Computed values

When Mg3ZnO4 (P-43m) (at 16 GPa) is calculated with DD-r²SCANH, the calculated band-gap energy is 6.57 eV.
We ran r2SCAN on SrCdSSe (R3m) and found that its calculated band-gap energy is 2.25 eV.
We ran HSE06+D3(BJ) on SbS2 (C2/m, #12) ((001) plane strained biaxially by -0.5%) and found that its calculated band-gap energy is 1.04 eV.
When cubic BaZrO3 (Pm-3m) (+1.5% shear strain between [110] and [001]) is calculated with HISS+SOC, the calculated band-gap energy is 5.39 eV. Experimentally, unstrained BaZrO3 (cubic perovskite, Pm-3m) has a band gap of 5.3 eV.
When CuCNSe (R3m) (on the lattice of CuCNS) is calculated with GW (G0W0@HSE06), the calculated band-gap energy is 3.37 eV.
We ran HISS on NbMo4Si (Amm2, #38) (uniaxial [001] strain of +2%) and found that its calculated band-gap energy is 0.00 eV.
When GaAlBP3 (Imm2) is calculated with HSE06, the calculated band-gap energy is 1.48 eV.
We ran HSE06 on Li4CaN2 (I41/amd, #141) and found that its calculated band-gap energy is 2.32 eV.
When Si4GePt3 (R3, #146) is calculated with HSE06, the calculated band-gap energy is 0.00 eV.
When Sn3Ge3Se2Te4 (Cm) is calculated with HSE06, the calculated band-gap energy is 0.48 eV.
We ran r²SCAN+SOC on ZrTiSe2Te2 (P3m1, #156) and found that its calculated band-gap energy is 0.00 eV.
When SnGe2S5Te (P1, #1) is calculated with HISS+SOC, the calculated band-gap energy is 1.02 eV.